DFT results

Ag interface diffusion at the Rh(111) ∥ α-Al₂O₃(0001) CSL interface (Al-terminated), commensurate 3:1 interface supercell, rotated 30°, Al₂O₃ strained -2.2%/-2.2% | RPBE (remark: the same calculation in r2SCAN missed its lab check; an idealized interface; the cell's two interfaces act on each other across the thin layer) | energy of the substitutional Ag above the most stable state of Ag there 0.00 eV | energy of the pair of substitutional Ag and a vacancy on Rh sites above the most stable state of Ag there 0.24 eV
Ag diffusion along the coincidence interface of Cu(111) with C-terminated 3C-SiC(-1-1-1), commensurate 13:9 interface supercell, rotated 13.9°, SiC strained -1.4%/-1.4% | DFT (PBEsol) (remark: the same calculation in r2SCAN missed its lab check; an idealized interface) | energy of the substitutional Ag above the most stable state of Ag there 0.00 eV | energy of the pair of substitutional Ag and a vacancy on Cu sites above the most stable state of Ag there 0.57 eV
Ag diffusion along the coincidence-site-lattice interface between Cu(111) and β-Si₃N₄(0001), commensurate 9:1 interface supercell, rotated 0°, Si₃N₄ strained -0.3%/-0.3% | r2SCAN meta-GGA (remark: this method missed its lab check; an idealized interface) | energy of the substitutional Ag above the most stable state of Ag there 0.00 eV | energy of the pair of substitutional Ag and a vacancy on Cu sites above the most stable state of Ag there 0.45 eV | energy of the Ag interstitial or interstitialcy above the most stable state of Ag there 0.55 eV